First-principles data

crystal  system  theory  Al-N Wiberg bond order (bond to the leaving group)  intrinsic atomic orbital charge on the central Al [e]  intrinsic atomic orbital charge on the leaving N [e]  Al-F Wiberg bond order (forming bond)
first saddle point along the Al–N bond-breaking path for AlCl₂(H₂O)-NHAl(OH)₂(H₂O) (AlN cluster model) + HF + H₃O⁺ in water  3 further explicit waters, etchant at 1 mol/L, its parts already together, a path on which the metal first binds the new group; at this point: Al-F forms  ωB97M-V/SMD//B3LYP-D4  0.49  1.21  -1.04  0.12